AlBa2Te4 [P21/m, no. 11], neutral tellurium vacancy (site 2 of 3), 28-atom supercell, elemental reference states / DFT (LDA) (remark: doubtful: it includes the strain energy of another functional's geometry) / formation energy E_f: 2.62 eV
Sn6Ge9Si [Cm, no. 8], neutral germanium self-interstitial, 32-atom supercell, elemental reference states / DFT (LDA) (remark: doubtful: it includes the strain energy of another functional's geometry) / formation energy E_f: 1.91 eV
Bi2MnSr [C2, no. 5], neutral manganese vacancy (site 2 of 2), 32-atom supercell, elemental reference states / vdW-DF2 (remark: doubtful: it includes the strain energy of another functional's geometry) / formation energy E_f: -0.47 eV
Chevrel-phase Mo6KS8, neutral hydrogen interstitial, 30-atom supercell, elemental reference states / DFT-r2SCAN / formation energy E_f: -0.03 eV